TaPd (P4/mmm) / DFT-PBEsol / ΔHf: -0.32 eV per atom